Computed values

formula & system & theory & remark & net Mo deposition per ALD cycle at 100 °C [atoms/nm²] & net Mo deposition per ALD cycle at 200 °C [atoms/nm²] \\
\hline
three-step thermal Mo ALD on Mo(110) (cyclopentadienylmolybdenum tricarbonyl hydride, then O$_{2}$, then NH$_{3}$) & doses: 10 Pa for 2 s then 100 Pa for 10 s then 100 Pa for 10 s, with 5 s purges & a mean-field microkinetic model on rev-vdW-DF2 (worse than guessing on published processes) & this model missed its lab check; the model has no sink for the precursor's carbon, so any that stays limits growth; saturation is unsure, as dense layers rebuild the surface; no growth of Mo, with solid MoO2 favoured; that may be false, as this functional puts deposition too far uphill & 0.00 & 0.00 \\